DFT results

Crystal, Symmetry, System, Method, Remark, Calculated VBM–CBM gap [eV]
B2AsP, P-4m2, -, rMGGAC, -, 1.24
GaAl2N2As, I4mm, -, HSE06, -, 0.00
Al2ScLaO6, P-3m1, -, evGW0@r2SCAN, -, 5.44
Cu4BaSb2, R-3m, -, HSE06, -, 0.00
Sr2NiO3Cl, P4/nmm, -, HSE06, -, 0.00
C17H22B10, P-1, at 6 GPa, HSE06+D3(BJ), -, 2.24
LiBa2CuO4, P4/mmm, -, r2SCAN, -, 0.51
C6H8Cl2N2Ni, P2/c, at 4.5 GPa, HSE06, -, 3.54
Ag5V2, I4/mmm, on the lattice of Ti2Ag5, PBEsol+DMFT, -, 0.00
sodium oxide, P6_3/mmc, -, PBEsol, -, 0.35
Zr2PbP, P63/mmc, "-1.5% biaxial strain in the (10-10) plane, other dimensions held", BLYP, -, 0.00
InPd8, I4/mmm, -, HSE06, -, 0.00
TiKCl3, P6_3/mmc, -, r2SCAN+SOC, -, 0.00
C2ZnN2, I-42d, -, RS-DDH, -, 9.91
BiCdBaH, P4/nmm, -, TASK, -, 0.17
C8H2Br4O4, C2/m, -, HSE06+D3(BJ), -, 4.27
Zn2Ni4Sc3, C2/m, -, AM05, -, 0.00
Ge2SnS3, P-3m1, -, HSE06, -, 0.00
TaAg2LiSe4, I-4, -, r2SCAN, -, 1.39
USiS, P4/nmm, -, HISS, -, 0.00
Al3GaInP5, R3m, +1.2% biaxial strain in the (0001) plane, r2SCAN, -, 1.55
AlGaMgSe2TeS, P1, -, TPSSh, -, 2.71
NbTi, Pmm2, -, HISS, doubtful: it relaxed to a cell whose proportions differ from the given one's by over 8%, 0.00
V2Mo2C3, R3m, -, SCAN+rVV10, -, 0.00
MgZrCd, P4/nmm, -, HSE06, -, 0.00
GdCsSe2, P6_3/mmc, on the lattice of CsGdS2, DSH, -, 2.59
Sn4TiS10, P-3m1, -, r2SCAN+rVV10, -, 0.70
Pt3Ti2S3Se7, P3m1, at 3 GPa, rev-vdW-DF2, -, 0.00
Hf2PtS2Se4, Cm, +2% uniaxial strain along [001], HSE06+D3(BJ), -, 1.51
Na3Cs2Br5, C2/m, on the lattice of Rb2Na3Br5, LDA, -, 3.83
NiPd5Ge4, Pm, +1.5% uniaxial strain along [100], r2SCAN, -, 0.00
RbCs2AsF6, Fm-3m, -, HSE06, -, 5.77